Computed values

[DFT (r2SCAN)] post-perovskite CaO3Ru: elastic constant (C44) = 77.7 GPa, elastic constant (C55) = 73.6 GPa, elastic constant (C66) = 105 GPa
[DFT (r2SCAN)] Co2MnY2 (space group Immm): elastic constant (C11) = 120 GPa, elastic constant (C12) = 62.0 GPa, elastic constant (C13) = 63.7 GPa, elastic constant (C22) = 137 GPa, elastic constant (C23) = 44.1 GPa, elastic constant (C33) = 139 GPa
[r²SCAN+rVV10] Cu2CdGeTe3Se (space group Cm): elastic constant (C11) = 94.1 GPa, elastic constant (C12) = 30.1 GPa, elastic constant (C13) = 48.0 GPa, elastic constant (C22) = 96.1 GPa, elastic constant (C23) = 47.2 GPa, elastic constant (C33) = 73.0 GPa
[r²SCAN+U] Bi2CoO6Sn (space group P2_1/c): elastic constant (C11) = 229 GPa, elastic constant (C12) = 108 GPa, elastic constant (C13) = 117 GPa, elastic constant (C22) = 221 GPa, elastic constant (C23) = 130 GPa, elastic constant (C33) = 226 GPa
[r²SCAN+rVV10] AlBa2S5Y (space group Cmc2_1): elastic constant (C44) = 19.3 GPa, elastic constant (C55) = 39.8 GPa, elastic constant (C66) = 32.0 GPa
[r²SCAN+U] Ca2FeO12Si4Zn (space group C2): elastic constant (C46) = -0.5 GPa
[DFT (r2SCAN)] CdMgS2 (space group Pna2_1): elastic constant (C11) = 86.7 GPa, elastic constant (C12) = 50.2 GPa, elastic constant (C13) = 43.3 GPa, elastic constant (C22) = 86.3 GPa, elastic constant (C23) = 43.3 GPa, elastic constant (C33) = 93.0 GPa
[DFT (r2SCAN)] OS2Y2 (space group P2_1/c): elastic constant (C11) = 150 GPa, elastic constant (C12) = 68.3 GPa, elastic constant (C13) = 56.2 GPa, elastic constant (C22) = 162 GPa, elastic constant (C23) = 81.0 GPa, elastic constant (C33) = 156 GPa
[DFT (r2SCAN)] CoFeInTi (space group F-43m): elastic constant (C11) = 210 GPa, elastic constant (C12) = 94.1 GPa, elastic constant (C44) = 91.1 GPa
[DFT (r2SCAN)] O6RhSr2Zn (space group P2_1/c): elastic constant (C11) = 221 GPa, elastic constant (C12) = 99.1 GPa, elastic constant (C13) = 130 GPa, elastic constant (C22) = 217 GPa, elastic constant (C23) = 100 GPa, elastic constant (C33) = 204 GPa
[DFT (r2SCAN)] Ge3NiZr3 (space group C2/m): elastic constant (C11) = 273 GPa, elastic constant (C12) = 105 GPa, elastic constant (C13) = 66.2 GPa, elastic constant (C22) = 221 GPa, elastic constant (C23) = 108 GPa, elastic constant (C33) = 254 GPa
[DFT (r2SCAN)] Al2GeY2 (space group Cmcm): elastic constant (C44) = 57.1 GPa, elastic constant (C55) = 74.8 GPa, elastic constant (C66) = 53.7 GPa